Calculated properties

| Formula | Symmetry | Theory | Result |
|---|---|---|---|
| KPb2UBr8 | P2/m | HSE06 | sizes of the largest moments within atomic spheres (U) 2.78 μB |
| SrFe₃(PO₄)₃ | Imma, No. 74 | HSE06 | sizes of the largest moments within atomic spheres (Fe) 4.07 μB |
| Sc3CoSi3 | C2/m | HSE06 | sizes of the largest moments within atomic spheres (Co) 1.22 μB |
| ZnNiHfO₄ | Imma, No. 74 | HSE06 | sizes of the largest moments within atomic spheres (Ni) 1.71 μB |